Computed values

MACE-MPA-0 (machine-learned potential) gives V<sub>2</sub>WO<sub>8</sub> in Cm, no. 8 a lowest optical phonon frequency at Γ (imaginary shown as negative) of 59.07 cm-1.